First-principles data

Compound  Space group  Case  Method  Result  observed
WMoRuCu  Pmm2, No. 25  -  MACE-MPA-0 (machine-learned potential)  G_VRH 40.38 GPa; isotropic Young's modulus in the Voigt–Reuss–Hill (VRH) scheme 115.2 GPa; ν_H 0.426; polycrystalline longitudinal elastic wave velocity v_l 4.954 km/s; v_t (polycrystal) 1.780 km/s; Debye temperature from elastic wave velocities 247.0 K  -
InGaS2  R3m  -  SevenNet-l3i5+D3(BJ) (machine-learned potential)  G_VRH 12.68 GPa; isotropic Young's modulus in the Voigt–Reuss–Hill (VRH) scheme 33.78 GPa; single-crystal elastic constant C11 79.30 GPa; single-crystal elastic constant C12 37.32 GPa; single-crystal elastic constant C13 13.07 GPa; single-crystal elastic constant C33 42.25 GPa  -
SrCu2SiAs  I4mm, No. 107  -  PET-OMAD-S (machine-learned potential)  G_VRH 49.66 GPa; isotropic Young's modulus in the Voigt–Reuss–Hill (VRH) scheme 124.1 GPa; single-crystal elastic constant C11 157.4 GPa; single-crystal elastic constant C12 30.22 GPa; single-crystal elastic constant C13 55.88 GPa; single-crystal elastic constant C33 143.0 GPa  -
InBY4Sb6  Cm, No. 8  -  MACE-MPA-0 (machine-learned potential)  G_VRH 8.09 GPa; isotropic Young's modulus in the Voigt–Reuss–Hill (VRH) scheme 22.78 GPa; ν_H 0.409; polycrystalline longitudinal elastic wave velocity v_l 3.213 km/s; v_t (polycrystal) 1.263 km/s; Debye temperature from elastic wave velocities 132.8 K  -
MgPd2Ga  P4/mmm, No. 123  -  SevenNet-0 (machine-learned potential)  G_VRH 24.11 GPa; isotropic Young's modulus in the Voigt–Reuss–Hill (VRH) scheme 67.93 GPa; single-crystal elastic constant C11 138.8 GPa; single-crystal elastic constant C12 115.9 GPa; single-crystal elastic constant C13 118.0 GPa; single-crystal elastic constant C33 137.0 GPa  -
InGaB2N4  I-42m, No. 121  -  PET-OMAD-S (machine-learned potential)  G_VRH 132.8 GPa; isotropic Young's modulus in the Voigt–Reuss–Hill (VRH) scheme 334.4 GPa; single-crystal elastic constant C11 346.5 GPa; single-crystal elastic constant C12 167.5 GPa; single-crystal elastic constant C13 157.1 GPa; single-crystal elastic constant C33 436.8 GPa  -
alpha-B  R-3m  at 2.5 GPa  PET-OMAD-S (machine-learned potential)  G_VRH 214.7 GPa; isotropic Young's modulus in the Voigt–Reuss–Hill (VRH) scheme 476.1 GPa; single-crystal elastic constant C11 463.9 GPa; single-crystal elastic constant C12 64.36 GPa; single-crystal elastic constant C13 48.78 GPa; single-crystal elastic constant C33 582.2 GPa  B (phase not stated) at ambient pressure: shear modulus 203 GPa, Young's modulus 393 GPa
CsAg2Cl3  Immm, No. 71  -  SevenNet-l3i5 (machine-learned potential)  G_VRH 6.63 GPa; isotropic Young's modulus in the Voigt–Reuss–Hill (VRH) scheme 18.19 GPa; ν_H 0.371; polycrystalline longitudinal elastic wave velocity v_l 2.751 km/s; v_t (polycrystal) 1.245 km/s; Debye temperature from elastic wave velocities 135.4 K  -
Ga5Al3P8  P3m1, No. 156  -  PET-OMat-S (machine-learned potential)  G_VRH 47.28 GPa; isotropic Young's modulus in the Voigt–Reuss–Hill (VRH) scheme 118.2 GPa; single-crystal elastic constant C11 147.1 GPa; single-crystal elastic constant C12 53.89 GPa; single-crystal elastic constant C13 33.56 GPa; single-crystal elastic constant C33 173.0 GPa  -
CaRuNiGa2  I-4m2, No. 119  -  SevenNet-l3i5 (machine-learned potential)  G_VRH 21.90 GPa; isotropic Young's modulus in the Voigt–Reuss–Hill (VRH) scheme 60.52 GPa; single-crystal elastic constant C11 112.5 GPa; single-crystal elastic constant C12 62.50 GPa; single-crystal elastic constant C13 76.05 GPa; single-crystal elastic constant C33 115.2 GPa  -
VCr3  Fm-3m  -  PET-OMAD-S (machine-learned potential)  G_VRH 71.40 GPa; isotropic Young's modulus in the Voigt–Reuss–Hill (VRH) scheme 194.1 GPa; highest Gamma-point phonon wavenumber of the calculated cell 298.1 cm-1; ΔH_mix from the Im-3m end members V and Cr -71.51 meV per atom; ν_H 0.359; polycrystalline longitudinal elastic wave velocity v_l 6.581 km/s  -
Cs3NaS  Pm-3m  -  DFT (PBEsol)  G_VRH 4.40 GPa; isotropic Young's modulus in the Voigt–Reuss–Hill (VRH) scheme 11.20 GPa; single-crystal elastic constant C11 20.56 GPa; single-crystal elastic constant C12 2.07 GPa; single-crystal elastic constant C44 2.54 GPa  -
Li2CaTiO4  I-42m, No. 121  -  rigid-ion Morse (force field)  G_VRH 26.03 GPa; isotropic Young's modulus in the Voigt–Reuss–Hill (VRH) scheme 71.36 GPa; single-crystal elastic constant C11 229.5 GPa; single-crystal elastic constant C12 87.28 GPa; single-crystal elastic constant C13 65.74 GPa; single-crystal elastic constant C33 77.55 GPa  -
Cd3Mg2STe4  R3m, No. 160  -  PET-OMAD-S+D3(BJ) (machine-learned potential)  G_VRH 12.04 GPa; isotropic Young's modulus in the Voigt–Reuss–Hill (VRH) scheme 33.10 GPa; single-crystal elastic constant C11 63.57 GPa; single-crystal elastic constant C12 34.96 GPa; single-crystal elastic constant C13 32.10 GPa; single-crystal elastic constant C33 70.89 GPa  -
Ga2AlNAs2  P3m1, No. 156  -  PET-OMAD-S (machine-learned potential)  G_VRH 33.74 GPa; isotropic Young's modulus in the Voigt–Reuss–Hill (VRH) scheme 88.97 GPa; single-crystal elastic constant C11 119.7 GPa; single-crystal elastic constant C12 63.27 GPa; single-crystal elastic constant C13 50.04 GPa; single-crystal elastic constant C33 174.2 GPa  -
YIr2Zn  R3m  -  PET-OMat-S (machine-learned potential)  G_VRH 43.86 GPa; isotropic Young's modulus in the Voigt–Reuss–Hill (VRH) scheme 117.3 GPa; single-crystal elastic constant C11 265.6 GPa; single-crystal elastic constant C12 164.8 GPa; single-crystal elastic constant C13 68.22 GPa; single-crystal elastic constant C33 110.8 GPa  -
KNO2  C2, No. 5  -  r2SCAN meta-GGA  G_VRH 5.54 GPa; isotropic Young's modulus in the Voigt–Reuss–Hill (VRH) scheme 15.21 GPa; ν_H 0.372; polycrystalline longitudinal elastic wave velocity v_l 3.737 km/s; v_t (polycrystal) 1.686 km/s  -
Hf2MoVN2  Pm, No. 6  -  SevenNet-l3i5 (machine-learned potential)  G_VRH 78.55 GPa; isotropic Young's modulus in the Voigt–Reuss–Hill (VRH) scheme 211.2 GPa; ν_H 0.344; polycrystalline longitudinal elastic wave velocity v_l 5.463 km/s; v_t (polycrystal) 2.661 km/s; Debye temperature from elastic wave velocities 375.9 K  -
GeSi5C5Sn  P3m1  -  PET-MAD-S 1.6 (machine-learned potential)  G_VRH 105.4 GPa; isotropic Young's modulus in the Voigt–Reuss–Hill (VRH) scheme 261.8 GPa; single-crystal elastic constant C11 312.5 GPa; single-crystal elastic constant C12 77.91 GPa; single-crystal elastic constant C13 97.03 GPa; single-crystal elastic constant C33 361.5 GPa  -
In2S2Te  I41md, No. 109  -  DFT (PBEsol)  G_VRH 10.59 GPa; isotropic Young's modulus in the Voigt–Reuss–Hill (VRH) scheme 26.14 GPa; single-crystal elastic constant C11 33.57 GPa; single-crystal elastic constant C12 7.72 GPa; single-crystal elastic constant C13 8.81 GPa  -
TiAg2  P6/mmm, No. 191  -  EAM (force field)  G_VRH 31.45 GPa; isotropic Young's modulus in the Voigt–Reuss–Hill (VRH) scheme 86.54 GPa; ΔE relative to P4/nmm 57.79 meV per atom; ν_H 0.376; polycrystalline longitudinal elastic wave velocity v_l 4.388 km/s; v_t (polycrystal) 1.957 km/s  -
Ag2P2O7  C2/m  -  MACE-MPA-0 (machine-learned potential)  G_VRH 22.51 GPa; isotropic Young's modulus in the Voigt–Reuss–Hill (VRH) scheme 57.69 GPa; ν_H 0.281; polycrystalline longitudinal elastic wave velocity v_l 4.159 km/s; v_t (polycrystal) 2.294 km/s; Debye temperature from elastic wave velocities 317.7 K  -
SrCa3Cu  Pm-3m, No. 221  -  PET-OMAD-S (machine-learned potential)  G_VRH 11.99 GPa; isotropic Young's modulus in the Voigt–Reuss–Hill (VRH) scheme 30.53 GPa; single-crystal elastic constant C11 45.27 GPa; single-crystal elastic constant C12 11.04 GPa; single-crystal elastic constant C44 9.42 GPa; ν_H 0.273  -
ZrFe4Co  R3m, No. 160  -  MACE-MPA-0 (machine-learned potential)  G_VRH 65.22 GPa; isotropic Young's modulus in the Voigt–Reuss–Hill (VRH) scheme 172.8 GPa; highest Gamma-point phonon wavenumber of the calculated cell 293.8 cm-1; energy of mixing ΔE_mix (reference states: ZrCo5 and ZrFe5, both in space group F-43m) -13.49 meV per atom; ν_H 0.324; polycrystalline longitudinal elastic wave velocity v_l 5.704 km/s  -
MgBeZn2O4  I-42m, No. 121  -  SevenNet-l3i5 (machine-learned potential)  G_VRH 55.32 GPa; isotropic Young's modulus in the Voigt–Reuss–Hill (VRH) scheme 146.8 GPa; single-crystal elastic constant C11 186.2 GPa; single-crystal elastic constant C12 118.2 GPa; single-crystal elastic constant C13 123.2 GPa; single-crystal elastic constant C33 174.1 GPa  -
Al7P3AsSb3  R3m  -  PET-MAD-S 1.6+D3(BJ) (machine-learned potential)  G_VRH 35.86 GPa; isotropic Young's modulus in the Voigt–Reuss–Hill (VRH) scheme 91.05 GPa; single-crystal elastic constant C11 116.1 GPa; single-crystal elastic constant C12 41.74 GPa; single-crystal elastic constant C13 35.15 GPa; single-crystal elastic constant C33 137.5 GPa  -
Zr3Ti3Mn2CoPd3  Cmm2, No. 35  -  SevenNet-l3i5 (machine-learned potential)  G_VRH 28.05 GPa; isotropic Young's modulus in the Voigt–Reuss–Hill (VRH) scheme 78.76 GPa; highest Gamma-point phonon wavenumber of the calculated cell 228.4 cm-1; energy of mixing ΔE_mix (reference states: ZrTiCoPd and ZrTiMnPd, both in space group P4mm) -10.96 meV per atom; ν_H 0.404; polycrystalline longitudinal elastic wave velocity v_l 4.743 km/s  -
Zr2GaP  R-3m  -  PET-MAD-S 1.6 (machine-learned potential)  G_VRH 40.58 GPa; isotropic Young's modulus in the Voigt–Reuss–Hill (VRH) scheme 108.7 GPa; single-crystal elastic constant C11 176.8 GPa; single-crystal elastic constant C12 71.90 GPa; single-crystal elastic constant C13 105.0 GPa; single-crystal elastic constant C33 113.9 GPa  -
Sr2Ga3Al  Cm, No. 8  -  PET-MAD-S 1.6 (machine-learned potential)  G_VRH 29.65 GPa; isotropic Young's modulus in the Voigt–Reuss–Hill (VRH) scheme 71.49 GPa; ν_H 0.205; polycrystalline longitudinal elastic wave velocity v_l 4.096 km/s; v_t (polycrystal) 2.494 km/s; Debye temperature from elastic wave velocities 284.8 K  -
La2AgP2O  C2/m, No. 12  -  DFT (PBEsol)  G_VRH 34.82 GPa; isotropic Young's modulus in the Voigt–Reuss–Hill (VRH) scheme 92.23 GPa; ν_H 0.324; polycrystalline longitudinal elastic wave velocity v_l 4.610 km/s; v_t (polycrystal) 2.350 km/s; Debye temperature from elastic wave velocities 287.1 K  -
Hf2VC  P63/mmc, No. 194  -  PET-OMat-S (machine-learned potential)  G_VRH 64.02 GPa; isotropic Young's modulus in the Voigt–Reuss–Hill (VRH) scheme 162.0 GPa; single-crystal elastic constant C11 233.8 GPa; single-crystal elastic constant C12 91.87 GPa; single-crystal elastic constant C13 54.42 GPa; single-crystal elastic constant C33 181.8 GPa  -
SrZnO2  R-3m, No. 166  -  SevenNet-0 (machine-learned potential)  G_VRH 14.18 GPa; isotropic Young's modulus in the Voigt–Reuss–Hill (VRH) scheme 38.89 GPa; single-crystal elastic constant C11 67.62 GPa; single-crystal elastic constant C12 26.65 GPa; single-crystal elastic constant C13 36.95 GPa; single-crystal elastic constant C33 151.4 GPa  -